Computed values

When boron at the silicon position paired with nitrogen on the oxygen site in Si2N2O (disilicon dinitride oxide) (space group #36) (charge 0, spin 1, about C1 symmetry, nucleus: B with 4 N at 1.55 to 1.59 Å, part of the defect, 1.59 Å from the atom with the most spin) is calculated with DD-PBE0 on HSE06 geometries, the ¹¹B isotropic HFCC is -16.0 MHz, the b(¹¹B) (A∥ = a + 2b) is 2.48 MHz, the ¹¹B quadrupolar coupling constant C_Q is 1.04 MHz and the N↑ − N↓ in the atom's Voronoi cell is -0.026 electrons. When beryllium at the boron position paired with carbon at the nitrogen position in h-boron nitride (at the measured lattice, charge +1, spin 1/2, about Cs symmetry, nucleus: B with 3 N at 1.44 to 1.46 Å, 1.46 Å from the atom with the most spin, mean of 2 alike, the higher in isotropic coupling's size of 2 such) is calculated with r2SCAN on HSE06 geometries (remark: in a test radical the isotropic part was over 25% off the all-electron value), the ¹¹B isotropic HFCC is -14.7 MHz and the b(¹¹B) (A∥ = a + 2b) is 3.16 MHz.